Crystal, Space group, System, Method, Remark, Surface energy σ [J m-2]
Fe2PtAu, "P4/mmm, no. 123", "(110) surface plane, 3.8-Å-thick slab", LDA, doubtful: it includes the strain energy of another functional's geometry, 2.52